DFT results

Formula; Space group; Case; Functional; Result; lab value
hexagonal Nb4Ir3B6; P-6m2; NSP calculation; r²SCAN; "ρ 11.52 g/cm^3; energy of cohesion 6.97 eV/atom; total density of states (TDOS) at EF 0.556 per eV per atom"; -
orthorhombic RuSi (ruthenium monosilicide); Cmcm; -; r²SCAN; "ρ 8.20 g/cm^3; ΔE vs. competing phases 158 meV atom⁻¹; energy of cohesion 5.98 eV/atom; total density of states (TDOS) at EF 0.20 per eV per atom"; RuSi (cubic): density = 8.3 g/cm³ (from unit cell size, the other of two cubic modifications, X-ray powder diffraction)
cubic Ba2AgBiO6; Fm-3m; -; r²SCAN; "ρ 7.61 g/cm^3; ΔE vs. competing phases 45 meV atom⁻¹; energy of cohesion 4.28 eV/atom; total density of states (TDOS) at EF 0.25 per eV per atom"; -
Pb11In6SnTe12I6; Cm; -; r2SCAN+rVV10; "ρ 7.18 g/cm^3; ΔE vs. competing phases 55 meV atom⁻¹; energy of cohesion 3.01 eV/atom"; -
tetragonal BaPtAl3; I4mm; -; r²SCAN; "ρ 6.20 g/cm^3; ΔE vs. competing phases 99 meV atom⁻¹; energy of cohesion 4.35 eV/atom; total density of states (TDOS) at EF 0.48 per eV per atom"; -
cubic Ga2O3 (gallium sesquioxide); Ia-3; -; r2SCAN+U; ρ 6.26 g/cm^3; Ga2O3 (hexagonal): density = 6440 kg/m³
L12 CrPt3; -; -; r²SCAN; "ρ 17.85 g/cm^3; ΔE vs. competing phases -9 meV atom⁻¹; energy of cohesion 5.47 eV/atom; total density of states (TDOS) at EF 1.24 per eV per atom"; -
anti-CdI2-type dititanium monoxide; -; -; LDA; "ρ 5.35 g/cm^3; ΔE vs. competing phases 53 meV atom⁻¹; total density of states (TDOS) at EF 0.35 per eV per atom"; density = 5 g/cm³ (hexagonal, X-ray density)
Fe3Al3Si2; P1; -; r²SCAN; "ρ 5.14 g/cm^3; ΔE vs. competing phases 31 meV atom⁻¹; energy of cohesion 4.51 eV/atom; total density of states (TDOS) at EF 0.17 per eV per atom"; -
orthorhombic LiCrSiO4; Pnma; -; r2SCAN+U; "ρ 3.74 g/cm^3; ΔE vs. competing phases 20 meV atom⁻¹"; -
orthorhombic MgBe2Se3; Imm2; -; r2SCAN+rVV10; "ρ 3.92 g/cm^3; ΔE vs. competing phases 54 meV atom⁻¹; energy of cohesion 4.01 eV/atom"; -
monoclinic ordered Ga0.5Al0.5Te; Cm; -; r2SCAN+rVV10; "ρ 4.71 g/cm^3; ΔE vs. competing phases -4 meV atom⁻¹; energy of cohesion 3.39 eV/atom"; -
tetragonal NaGdOs3Si3; P4/nmm; -; BEEF-vdW; "ρ 9.62 g/cm^3; ΔE vs. competing phases 46 meV atom⁻¹; total density of states (TDOS) at EF 0.33 per eV per atom"; -
AcSBr; R-3m; -; r2SCAN+rVV10; "ρ 5.94 g/cm^3; ΔE vs. competing phases 18 meV atom⁻¹; energy of cohesion 5.27 eV/atom"; -
tetragonal Y2Bi4O8Te; I4/mmm; -; r2SCAN+rVV10; "ρ 7.38 g/cm^3; ΔE vs. competing phases 0 meV atom⁻¹; energy of cohesion 5.05 eV/atom"; -
rhombohedral PdCu2Be6; R-3m; -; r2SCAN+rVV10; "ρ 5.79 g/cm^3; ΔE vs. competing phases 14 meV atom⁻¹; energy of cohesion 4.24 eV/atom; total density of states (TDOS) at EF 0.18 per eV per atom"; -
orthorhombic CsHf4Ge4Te4; Cmmm; -; r2SCAN+rVV10; "ρ 7.72 g/cm^3; ΔE vs. competing phases -3 meV atom⁻¹; energy of cohesion 4.99 eV/atom; total density of states (TDOS) at EF 0.25 per eV per atom"; -
monoclinic YB3O6 (yttrium metaborate); C2; -; r²SCAN; "ρ 3.05 g/cm^3; ΔE vs. competing phases 37 meV atom⁻¹; energy of cohesion 6.90 eV/atom"; -
orthorhombic Ba2TaP3; Pnma; -; r²SCAN; "ρ 5.08 g/cm^3; energy of cohesion 4.84 eV/atom"; -
monoclinic ordered In0.75Ga0.25N; Cm; -; r2SCAN+rVV10; "ρ 6.80 g/cm^3; ΔE vs. competing phases 46 meV atom⁻¹; energy of cohesion 4.01 eV/atom"; -
Zr3C2As2; R-3m; -; GGA-PBEsol; "ρ 6.90 g/cm^3; ΔE vs. competing phases 185 meV atom⁻¹; total density of states (TDOS) at EF 0.24 per eV per atom"; -
cubic scandium sesquioxide; -; -; r²SCAN; "ρ 3.85 g/cm^3; ΔE vs. competing phases -898 meV atom⁻¹; energy of cohesion 7.17 eV/atom"; density = 3860 kg/m³ (cubic), cohesive energy = 7.07 eV per atom (heats of formation)
villiaumite (sodium fluoride); -; -; r²SCAN; "ρ 2.87 g/cm^3; ΔE vs. competing phases -623 meV atom⁻¹; energy of cohesion 3.93 eV/atom"; density = 2.79 g/cm³ (villiaumite, cubic), cohesive energy = 3.94 eV per atom (heats of formation)
orthorhombic ordered In0.8Al0.2N; C222_1; -; r²SCAN; "ρ 6.41 g/cm^3; ΔE vs. competing phases 43 meV atom⁻¹; energy of cohesion 4.08 eV/atom"; -
monoclinic Cs2K2Ge2Ta2Si2O15; C2; -; r²SCAN; "ρ 4.62 g/cm^3; energy of cohesion 5.72 eV/atom"; -
tetragonal Y3Ni8Ge8; P4/mmm; -; r²SCAN; "ρ 7.58 g/cm^3; ΔE vs. competing phases 63 meV atom⁻¹; energy of cohesion 4.80 eV/atom; total density of states (TDOS) at EF 0.50 per eV per atom"; -
triclinic SrLa3Cr2Ru2O12; P1; -; r²SCAN; "ρ 6.91 g/cm^3; ΔE vs. competing phases 15 meV atom⁻¹; energy of cohesion 6.06 eV/atom"; -
cubic Bi2Ni2O7; Fd-3m; -; r²SCAN; "ρ 8.43 g/cm^3; ΔE vs. competing phases 130 meV atom⁻¹; energy of cohesion 4.03 eV/atom; total density of states (TDOS) at EF 0.51 per eV per atom"; -
hexagonal TiP (titanium(III) phosphide); P6_3/mmc; -; r²SCAN; "ρ 4.23 g/cm^3; ΔE vs. competing phases -178 meV atom⁻¹; energy of cohesion 5.35 eV/atom; total density of states (TDOS) at EF 0.39 per eV per atom"; density = 4.27 g/cm³ (hexagonal, theoretical density)
hexagonal CsDyO2; P6_3/mmc; -; HSE06; "ρ 7.39 g/cm^3; ΔE vs. competing phases -21 meV atom⁻¹"; -
L12 cerium trialuminide; -; -; r²SCAN; "ρ 4.49 g/cm^3; ΔE vs. competing phases 100 meV atom⁻¹; energy of cohesion 4.04 eV/atom; total density of states (TDOS) at EF 1.00 per eV per atom"; CeAl3 (P63/mmc): density = 4.297 g/cm³ (X-ray density)
TiV2O6; Cm; -; r2SCAN+U; "ρ 4.15 g/cm^3; ΔE vs. competing phases 91 meV atom⁻¹"; -